Crystal  Symmetry  System  Theory  Remark  Result
intermetallic Gd<sub>4</sub>Pd<sub>3</sub>PtBi<sub>4</sub>  No. 215  -  HSE06  -  cell volume per atom 25.4 Å^3/atom
scandium vanadium oxide Sc<sub>3</sub>VO<sub>6</sub>  No. 146  -  r2SCAN  -  ΔH<sub>f</sub> -3.49 eV/atom
Sc6Ir3NiPd2  Cmmm  -  optB88-vdW  -  average DOS within approximately ±0.4 eV of the Fermi level 0.588 states/eV per atom
Al<sub>3</sub>N<sub>2</sub>P  No. 156  -  PET-OMAD-S (machine-learned potential)  -  lowest zone-center optical phonon frequency (negative if imaginary) 136.8 1/cm
titanium trisulphide  No. 63  biaxial ε<sub>∥</sub> = -0.75%, (010) plane  r²SCAN+rVV10  -  strain energy 1.078 meV/atom; average of the two in-plane principal stresses (tension taken as positive) -1.241 GPa
hafnium indium nitride Hf<sub>2</sub>InN  No. 194  -  LDA (VWN)  -  computed band gap 0.00 eV
titanium tin selenide TiSnSe<sub>4</sub>  No. 12  biaxial ε<sub>∥</sub> = +1.2%, (100) plane  rVV10  -  a 13.50 Å; unit-cell parameter b 3.779 Å; unit cell dimension c 6.858 Å; ρ<sub>calc</sub> 5.303 g cm⁻³; mean NN distance 2.646 Å; minimum first-shell coordination distance d<sub>min</sub> of Sn 2.772 Å
TlIn<sub>3</sub>H<sub>4</sub>O<sub>4</sub>  No. 1  -  rVV10  without LO-TO splitting  highest-frequency Γ mode without LO–TO splitting 4209 1/cm
zirconium tin platinum sulfide Zr<sub>2</sub>SnPtS<sub>8</sub>  No. 156  at the lattice parameters of Zr<sub>2</sub>SnPtSe<sub>8</sub>  rVV10  -  computed band gap 0.56 eV
barium strontium zinc oxide Ba<sub>2</sub>SrZn<sub>3</sub>O<sub>6</sub>  No. 5  -  SCAN+rVV10  -  ΔH<sub>f</sub> -2.35 eV/atom
rubidium lithium oxide Rb<sub>5</sub>Li<sub>3</sub>O<sub>4</sub>  No. 215  -  MACE-MPA-0 (machine-learned potential)  -  ΔH<sub>f</sub> -0.96 eV/atom
CaTiPt2Ge  I-4m2  -  r2SCAN  -  ρ<sub>0</sub> × λ (∥ c) 16.97 10⁻¹⁶ Ω m²